Computed values

rhombohedral Sr3BiO6 in No. 148, [0001] axis strained uniaxially by -0.5%
functional: r²SCAN
strain energy: 0.177 meV atom⁻¹
uniaxial stress (+ tensile, − compressive): -0.462 GPa

Cs2InCl5 in P4/mmm, +0.5% uniaxial strain along [100]
functional: r²SCAN
strain energy: 0.055 meV atom⁻¹
uniaxial stress (+ tensile, − compressive): 0.095 GPa

tetragonal CdHg4Se5 in No. 82, biaxially strained by -1.5% in the (001) plane
functional: Stillinger-Weber (force field)
strain energy: 2.812 meV atom⁻¹
mean in-plane stress (negative in compression): -1.070 GPa

β-MoNi4, [110] axis strained uniaxially by +0.75%
functional: PET-OMat-S (machine-learned potential)
strain energy: 0.386 meV atom⁻¹
uniaxial stress (+ tensile, − compressive): 1.465 GPa

monoclinic Pb5Ge4Si7 in No. 6, +3.6% shear deformation between [010] and [001]
functional: PET-MAD-S 1.6 (machine-learned potential)
strain energy: 1.284 meV atom⁻¹
shear stress component: 0.425 GPa

cubic Co7Pt in No. 225, biaxially strained by +2% in the (001) plane
functional: PET-OMat-S (machine-learned potential)
strain energy: 6.265 meV atom⁻¹
mean in-plane stress (negative in compression): 4.151 GPa

monoclinic Ta3Nb2VAs3P3 in No. 5, [001] axis strained uniaxially by +4.5%
functional: r²SCAN
strain energy: 29.94 meV atom⁻¹
uniaxial stress (+ tensile, − compressive): 12.61 GPa

orthorhombic CaAgSb in No. 62, biaxially strained by +0.5% in the (001) plane
functional: r²SCAN+D4+SOC
strain energy: 0.355 meV atom⁻¹
mean in-plane stress (negative in compression): 0.455 GPa